Calculated properties

Crystal	System	Theory	Remark	¹⁷O A-tensor eigenvalue of smallest magnitude [MHz]	¹⁷O A-tensor eigenvalue of intermediate magnitude [MHz]	Largest-magnitude principal value of the ¹⁷O hyperfine tensor [MHz]	Core-polarization contribution to the ¹⁷O isotropic hyperfine coupling constant [MHz]
ferroelectric orthorhombic hafnium oxide	Si<sub>Hf</sub>–C<sub>O</sub> pair, charge -1, spin 1/2, on the O site with 4 Hf at a mean 2.18 Å, about C1 symmetry, nucleus: O with 4 Hf at 2.11 to 2.29 Å, 2.75 Å from the atom with the most spin	HSE06 hybrid DFT	this charge is never the stable one; the electron may be partly the host's own	-8.56	-8.61	-22.4	3.35
m-zirconia	N<sub>O</sub>–Al<sub>Zr</sub> pair, charge +3, spin 1/2, on the O site with 3 Zr at a mean 2.09 Å, about C1 symmetry, nucleus: O with 1 Al at 1.84 Å and 3 Zr at 2.21 to 2.28 Å, 2.63 Å from the atom with the most spin	HSE06 hybrid DFT	-	-0.51	-0.59	-7.14	1.48